{"formula": "Sc9Ga3O2", "sg": "P-3m1", "case": "Pb substituting for Ga (site 2 of 2), 1 in 6", "xc": "DFT-HSE06", "density of states within about 0.4 eV of the Fermi energy [states/eV per atom]": 0.731}